DFT results

Q: What does SevenNet-l3i5 (machine-learned potential) give for Zn₆Hg₃CdS₁₀ [Pm, #6]?
A: The mixing enthalpy with respect to R3m Hg₂Zn₃S₅ and R3m Cd₂Zn₃S₅ is 0.406 meV/atom.